DFT results

CdZn3Se4 (space group P21), (101) surface
functional: r2SCAN+rVV10
surface energy: 0.48 J/m^2

orthorhombic ordered ZnZr0.5Ti0.5N2 (space group Pmc21)
functional: r²SCAN
max. k_t²: 8.8 %
highest longitudinal piezoelectric charge constant: 18.4 pC/N
maximum longitudinal piezoelectric stress coefficient: 1.62 C/m2
maximum effective transverse piezoelectric coefficient e31,f: 1.48 C/m2
maximum longitudinal piezoelectric voltage coefficient: 102.1 mV m/N
maximum piezoelectric energy-harvesting FOM (e31,f)²/(ε_0ε_r): 13.7 GPa

orthorhombic MoRuB4 (space group Pmmn), spin-orbit: if heavy
functional: r²SCAN
300 K resistivity of 8-nm-wide square nanowires from r2SCAN, corrected for spin-orbit interaction where applicable: 10.9 μΩ cm

orthorhombic MgSn2Sb3 (space group Immm)
functional: r²SCAN
volume per atom: 28.0 Å³ per atom

rhombohedral MgAlPS (space group R3m)
functional: r²SCAN
net magnetization: 0.00 μB/atom

hexagonal Lu4Cu3ZnSn4 (space group P63/mmc)
functional: r²SCAN
G: 55 GPa
Young's modulus of elasticity: 136 GPa

orthorhombic Zn2Ru5Te12 (space group Pmn21)
functional: r2SCAN+rVV10
net magnetization: 0.00 μB/atom

rutile tin dioxide (space group P42/mnm), temperature: 300, mass of: Sn, mass: 72.6
functional: Boltzmann equation in the hybrid HSE06, with Sn's mass set to 72.6
average lattice thermal conductivity at 300 K from the Boltzmann transport equation (HSE06, mass of one element changed): 50.39 W/(m·K)
phonon thermal conductivity κph in the best heat-conducting direction at 300 K from HSE06 Boltzmann transport, with the mass of one atomic species altered: 66.44 W/(m·K)
lowest directional κL at 300 K from the HSE06 phonon Boltzmann transport equation with one element's mass modified: 42.36 W/(m·K)
ratio of maximum to minimum directional lattice thermal conductivity at 300 K from the Boltzmann transport equation with HSE06 and a modified atomic mass for one element: 1.57
average isotopically pure lattice thermal conductivity at 300 K (BTE, HSE06, atomic mass of one element changed): 52.31 W/(m·K)
mean relative phonon linewidth at 300 K (BTE, HSE06, one element's mass changed): 0.68 %

tetragonal Li5Sr2Mg2O2F9 (space group P4mm)
functional: r²SCAN
calculated band-gap energy: 3.92 eV

orthorhombic Li2GaGeO3N (space group Ama2)
functional: HSE06
E_f: -1.66 eV/atom

orthorhombic yttrium sulfide (space group Pbcn)
functional: TASK
calculated TASK lowest direct band gap minus fundamental band gap: 0.09 eV

orthorhombic Ge2ON2 (space group Imm2)
functional: a calculation of effective masses (r2SCAN on HSE06's structure, without spin-orbit coupling)
energy separation between the highest and second-highest valence bands at the VBM k-point: 0.83 eV

hexagonal Sc2MoC2N (space group P63/mmc), (20-23) face
functional: r²SCAN
surface energy: 2.09 J/m^2

monoclinic ordered Cs2Te1.5S1.5 (space group P21/m), (011) face
functional: r2SCAN+rVV10
surface energy: 0.24 J/m^2

AuCu3-type ScGa3
functional: r²SCAN
RMS Fermi velocity vF,rms: 8.78 10⁵ m/s
ωp,a: 7.16 eV
plasma frequency along the b axis: 7.16 eV
c-axis plasma energy ħω_p: 7.16 eV

Cs2SnBr2F4 (space group I4/mmm)
functional: r²SCAN
density: 4.41 g/cm³
atomisation energy per atom: 3.65 eV/atom